| Compound | Symmetry | System | Theory | Remark | Result |
|---|---|---|---|---|---|
| (20-1) Zr5N2 surface | C2/c, no. 15 | terminated by 2 Zr over Zr | DFT-r2SCAN | - | vacuum work function 4.19 eV |
| La2C | R-3m, no. 166 | - | r2SCAN+rVV10 | - | formation energy -0.22 eV/atom |
| diamond-cubic germanium | - | phosphorus–vacancy complex (PGe–VGe) | DFT-HSE06 | another spin is within 0.1 eV | net spin magnetic moment m_s at defect charge -1 0 μB |
| Ga2Al2As2O9 | Pbam | Se on As's site | r2SCAN with HSE06 band edges | - | trap level E_t − E_v (1+/1-) 2.98 eV; trap depth E_c − E_t (1+/1-) 2.01 eV; trap level E_t − E_v (1-/3-) 3.62 eV; trap depth E_c − E_t (1-/3-) 1.38 eV |
| Cu2HfTe3 | C2/m | (40-1) surface, ending in Te over Cu, from the bulk band edges | DFT-HSE06 | - | E_vac − E_VBM 4.83 eV |
| olivine-type Mg2SiSe4 | - | fluorine at the selenium position (FSe), site 4c at 0.41 0.25 0.26 | r2SCAN with HSE06 band edges | - | E_ZPL (hole capture, initial charge -1) 1.74 eV; reorganisation energy λ for hole capture by a centre of charge -1 0.71 eV; average phonon energy for hole capture in charge state -1 34 meV; lower limit of the Huang-Rhys parameter for hole capture at q = -1 21.2; classical barrier height E_b for nonradiative h⁺ capture at q = -1 0.37 eV; peak photon energy emitted if hole capture by the -1 charge state is radiative 1.02 eV |
| LaCuHf2N4 | Cmcm | Cu on Hf's site | r2SCAN with HSE06 band edges | further charges may be stable | N_unpaired (q = -1) 0.00; N_unpaired (q = -2) 1; N_unpaired (q = -3) 0.00 |
| LiNbO3-type lithium metatantalate | - | hafnium at the lithium position (HfLi) | DD-RSH-CAM | - | luminescence band width at 300 K for capture of a hole by the defect with charge +2 0.68 eV |